DFT results

monoclinic HfO<sub>2</sub>, vacant hafnium site, net spin moment: 0 μB for charge -2, 1 μB for charge -3, metastable defect configuration for charge -3 by HSE (remark: one charge is never the lowest (negative U); from an extrapolated curve; such values missed their lab check) -> lattice relaxation energy in charge state -2, starting from the relaxed structure of charge state -3 2.99 eV
α-quartz SiO<sub>2</sub>, silicon-site gallium, μ<sub>tot</sub>(q = 0) = 1 μB, μ<sub>tot</sub>(q = -1) = 0 μB by r²SCAN (remark: from an extrapolated curve; such values missed their lab check) -> lattice relaxation energy in charge state 0, starting from the relaxed structure of charge state -1 0.53 eV, Huang-Rhys parameter for charge state 0, from the relaxed geometry of charge state -1 8.1
beta-Si<sub>3</sub>N<sub>4</sub>, silicon-site arsenic, net spin moment: 1 μB for charge 0, 0 μB for charge -1, metastable defect configuration for charge 0 by HSE (remark: it has rearranged away from the named sites; one charge is never the lowest (negative U); such values missed their lab check) -> lattice relaxation energy in charge state 0, starting from the relaxed structure of charge state -1 0.88 eV, Huang-Rhys parameter for charge state 0, from the relaxed geometry of charge state -1 11, effective phonon energy at charge 0, 0/-1 configuration coordinate 69 meV, lattice relaxation energy in charge state -1, starting from the relaxed structure of charge state 0 0.96 eV, Huang-Rhys parameter for charge state -1, from the relaxed geometry of charge state 0 11, effective phonon energy at charge -1, 0/-1 configuration coordinate 77 meV
wurtzite GaN, nitrogen-site germanium, net spin moment: 3 μB for charge +2, 2 μB for charge +1, metastable defect configuration for charge +1 by r²SCAN (remark: such values missed their lab check) -> lattice relaxation energy in charge state +2, starting from the relaxed structure of charge state +1 0.45 eV, Huang-Rhys parameter for charge state +2, from the relaxed geometry of charge state +1 12, effective phonon energy at charge +2, +2/+1 configuration coordinate 30 meV, lattice relaxation energy in charge state +1, starting from the relaxed structure of charge state +2 0.49 eV, Huang-Rhys parameter for charge state +1, from the relaxed geometry of charge state +2 11, effective phonon energy at charge +1, +2/+1 configuration coordinate 36 meV
diamond cubic Si (Fd-3m), S on Si's site next to interstitial C, net spin 1 μB at charge +1 and 0 μB at charge 0 by HISS (remark: the same atoms are lower as another defect; such values missed their lab check) -> lattice relaxation energy in charge state +1, starting from the relaxed structure of charge state 0 0.14 eV, Huang-Rhys parameter for charge state +1, from the relaxed geometry of charge state 0 4.2, effective phonon energy at charge +1, +1/0 configuration coordinate 33 meV, lattice relaxation energy in charge state 0, starting from the relaxed structure of charge state +1 0.15 eV, Huang-Rhys parameter for charge state 0, from the relaxed geometry of charge state +1 4.2, effective phonon energy at charge 0, +1/0 configuration coordinate 35 meV
alpha-Al<sub>2</sub>O<sub>3</sub>, oxygen-site phosphorus, μ<sub>tot</sub>(q = +4) = 1 μB, μ<sub>tot</sub>(q = +3) = 0 μB by DD-r2SCAN (remark: it has rearranged away from the named sites; an unsure charge correction; such values missed their lab check) -> lattice relaxation energy in charge state +4, starting from the relaxed structure of charge state +3 1.80 eV, Huang-Rhys parameter for charge state +4, from the relaxed geometry of charge state +3 34, effective phonon energy at charge +4, +4/+3 configuration coordinate 46 meV, lattice relaxation energy in charge state +3, starting from the relaxed structure of charge state +4 1.88 eV, Huang-Rhys parameter for charge state +3, from the relaxed geometry of charge state +4 32, effective phonon energy at charge +3, +4/+3 configuration coordinate 53 meV
InGaZnO<sub>4</sub> (No. 10), vacant oxygen site adjacent to a hydrogen interstitial defect, cations ordered, O site, first shell of 1 Ga + 3 In with mean distance 2.15 Å, m<sub>tot</sub> = 0 μB at q = +3 and 1 μB at q = +2, metastable (not lowest-energy) state at q = +2 by HISS (remark: one charge is never the lowest (negative U); the pair isn't bound at some charges; an unsure charge correction; from an extrapolated curve; such values missed their lab check) -> lattice relaxation energy in charge state +2, starting from the relaxed structure of charge state +3 0.91 eV, Huang-Rhys parameter for charge state +2, from the relaxed geometry of charge state +3 35
4H-SiC (No. 186), silicon-site cobalt, Si_h site, net magnetic moment 3 μB at q = 0 and 4 μB at q = -1, not the lowest-energy form but a metastable one at q = 0 by r²SCAN (remark: the spin is unsure; a lower electronic state was found; such values missed their lab check) -> lattice relaxation energy in charge state 0, starting from the relaxed structure of charge state -1 0.27 eV, Huang-Rhys parameter for charge state 0, from the relaxed geometry of charge state -1 4.0, effective phonon energy at charge 0, 0/-1 configuration coordinate 55 meV, lattice relaxation energy in charge state -1, starting from the relaxed structure of charge state 0 0.30 eV, Huang-Rhys parameter for charge state -1, from the relaxed geometry of charge state 0 4.3, effective phonon energy at charge -1, 0/-1 configuration coordinate 60 meV